First-principles data

[r2SCAN] Zr₃PtC [Cmcm, orthorhombic]: average Bader charge of Zr = 1.53 e, average Bader charge of Pt = -2.37 e, average Bader charge of C = -2.22 e
[r2SCAN] V5Mo4Au [P4/mmm]: average Bader charge of V = 0.74 e, average Bader charge of Mo = -0.62 e, average Bader charge of Au = -1.19 e
[r2SCAN] Na₃BiMg₂O₆ [C2/m, monoclinic]: average Bader charge of Na = 0.86 e, average Bader charge of Bi = 2.50 e, average Bader charge of Mg = 1.75 e, average Bader charge of O = -1.43 e
[r2SCAN] gamma-brass Ni₂Zn₁₁: average Bader charge of Ni = -0.39 e, average Bader charge of Zn = 0.07 e
[r2SCAN+rVV10] IrBrF₂ [C2/m, monoclinic]: average Bader charge of Ir = 1.33 e, average Bader charge of Br = -0.11 e, average Bader charge of F = -0.61 e
[r2SCAN+rVV10] Rb₃NaPa₂Te₆ [C2/m, monoclinic]: average Bader charge of Rb = 0.78 e, average Bader charge of Na = 0.86 e, average Bader charge of Pa = 1.94 e, average Bader charge of Te = -1.18 e
[r2SCAN] ZrTi₄Ru₅ [P4/mmm, tetragonal]: average Bader charge of Zr = 1.50 e, average Bader charge of Ti = 1.45 e, average Bader charge of Ru = -1.46 e
[r2SCAN] K₂La₄Cu₄S₉ [C2/m, monoclinic]: average Bader charge of K = 0.84 e, average Bader charge of La = 1.87 e, average Bader charge of Cu = 0.44 e, average Bader charge of S = -1.21 e
[r2SCAN] FeCoGa2 [P4/mmm]: average Bader charge of Fe = 0.01 e, average Bader charge of Co = -0.34 e, average Bader charge of Ga = 0.16 e
[r2SCAN] NiSiTe [Pca2₁, orthorhombic]: average Bader charge of Ni = -0.32 e, average Bader charge of Si = 0.55 e, average Bader charge of Te = -0.23 e
[r2SCAN] YbRu₄B₄ [I4₁/acd, tetragonal]: average Bader charge of Yb = 1.59 e, average Bader charge of Ru = -0.16 e, average Bader charge of B = -0.23 e
[r2SCAN] Hf₆IrBi₂ [P6̄2m, hexagonal]: average Bader charge of Hf = 1.03 e, average Bader charge of Ir = -2.84 e, average Bader charge of Bi = -1.68 e
[r2SCAN+rVV10] vacancy-ordered double perovskite Rb2HfCl6 [Fm-3m]: average Bader charge of Rb = 0.89 e, average Bader charge of Hf = 2.49 e, average Bader charge of Cl = -0.71 e
[r2SCAN+rVV10] Rb₂LiBaBr₅ [Cmc2₁, orthorhombic]: average Bader charge of Rb = 0.84 e, average Bader charge of Li = 0.90 e, average Bader charge of Ba = 1.55 e, average Bader charge of Br = -0.83 e
[r2SCAN] NbV₃Pd₁₂ [P4/mmm, tetragonal]: average Bader charge of Nb = 1.53 e, average Bader charge of V = 1.24 e, average Bader charge of Pd = -0.44 e
[r2SCAN+rVV10] Ba2LaAlSe5 [Cmc21]: average Bader charge of Ba = 1.46 e, average Bader charge of La = 1.83 e, average Bader charge of Al = 2.17 e, average Bader charge of Se = -1.38 e
[r2SCAN] TaZn₃ [Pm3̄m, cubic]: average Bader charge of Ta = 0.86 e, average Bader charge of Zn = -0.29 e
[r2SCAN+rVV10] KSrInTe₃ [Cmcm, orthorhombic]: average Bader charge of K = 0.82 e, average Bader charge of Sr = 1.48 e, average Bader charge of In = 0.71 e, average Bader charge of Te = -1.00 e
[r2SCAN+rVV10] C₅H₅AgO₄ [C2/c, monoclinic]: average Bader charge of Ag = 0.68 e, average Bader charge of H = 0.08 e, average Bader charge of C = 0.75 e, average Bader charge of O = -1.21 e
[r2SCAN] Fr₂Th(AsO₄)₂ [I4₁/amd, tetragonal]: average Bader charge of Fr = 0.91 e, average Bader charge of Th = 2.91 e, average Bader charge of As = 2.80 e, average Bader charge of O = -1.29 e
[r2SCAN] NaBaB₅O₉ [P2₁/c, monoclinic]: average Bader charge of Na = 0.91 e, average Bader charge of Ba = 1.67 e, average Bader charge of B = 2.42 e, average Bader charge of O = -1.63 e
[r2SCAN+rVV10] Pt₂SbTe₃ [P3̄m1, trigonal]: average Bader charge of Pt = -0.57 e, average Bader charge of Sb = 0.47 e, average Bader charge of Te = 0.23 e
[r2SCAN] Rb₂Cu₃AcF₁₂ [R3̄m, rhombohedral]: average Bader charge of Rb = 0.93 e, average Bader charge of Cu = 1.55 e, average Bader charge of Ac = 2.50 e, average Bader charge of F = -0.75 e
[r2SCAN] In₅Ga₅Sn [P6̄m2, hexagonal]: average Bader charge of In = 0.19 e, average Bader charge of Ga = -0.14 e, average Bader charge of Sn = -0.23 e